DFT results

Compound	Space group	Functional	Average Bader charge of Gd [e]	Average Bader charge of Sc [e]	Average Bader charge of Zn [e]
hexagonal Zn4ScGd	P6/mmm	DFT-r2SCAN	1.48	1.50	-0.75